We ran PBEsol on a neutral Fe-on-Al antisite in tetragonal Ti$_2$FeIr$_2$PdAl$_2$ (P$\bar{4}$m2, #115) (32-atom supercell) and found that its density of states within about 0.4 eV of the Fermi level is 0.548 states/eV per atom, its spin polarisation near the Fermi level is 1.33 %, its net spin moment of the cell is 4.925 μB and its largest spin moment on one atom is 2.753 μB.
We ran vdW-DF-C09 on monoclinic Ba$_4$N$_4$ClF (C2, #5) and found that its density of states within about 0.4 eV of the Fermi level is 0.388 states/eV per atom.
We ran HSE06 on substitutional Cl on the O site (site 3 of 3) in rhombohedral CuInO$_3$ (R3m, #160) (substitution level 1/21) and found that its density of states within about 0.4 eV of the Fermi level is 0.103 states/eV per atom.
We ran PBEsol on hexagonal YNiZn$_4$ (P$\bar{6}$m2, #187) and found that its density of states within about 0.4 eV of the Fermi level is 0.538 states/eV per atom, its shear modulus (Hill average) is 53.67 GPa, its Young's modulus (Hill average) is 138.0 GPa, its elastic constant C11 is 169.2 GPa, its elastic constant C12 is 73.76 GPa and its elastic constant C13 is 68.78 GPa.
When tetragonal Ca$_2$Cu$_3$AlGe$_4$ (P$\bar{4}$m2, #115) is calculated with AM05, the density of states within about 0.4 eV of the Fermi level is 0.272 states/eV per atom.
We ran r2SCAN+D3(BJ)-ATM on triclinic V$_8$GaC$_4$ (P$\bar{1}$, #2) and found that its density of states within about 0.4 eV of the Fermi level is 0.645 states/eV per atom.
When a neutral Sb vacancy defect (next to 1 Au, 1 Co and 2 Sb) in rhombohedral Co$_3$AuSb$_{12}$ (R$\bar{3}$, #148) (32-atom supercell) is calculated with PBEsol, the density of states within about 0.4 eV of the Fermi level is 0.395 states/eV per atom.
When trigonal LuAuIn (P31m, #157) is calculated with optB88-vdW, the density of states within about 0.4 eV of the Fermi level is 0.345 states/eV per atom.
We ran mBEEF on Hf4Ti3C2N5 (R3m) and found that its density of states within about 0.4 eV of the Fermi level is 0.298 states/eV per atom.
When hexagonal TiPtAl (P6$_3$/mmc, #194) is calculated with PBEsol, the density of states within about 0.4 eV of the Fermi level is 0.730 states/eV per atom.
We ran PBEsol on substitutional B on the P site in hexagonal MgNiP (P6$_3$/mmc, #194) (substitution level 1/8) and found that its density of states within about 0.4 eV of the Fermi level is 0.450 states/eV per atom.
When substitutional Zn on the Cu site (next to 4 As and 6 Cu) in rhombohedral CaCu$_4$As$_2$ (R$\bar{3}$m, #166) (substitution level 1/16) is calculated with GAM, the density of states within about 0.4 eV of the Fermi level is 0.200 states/eV per atom.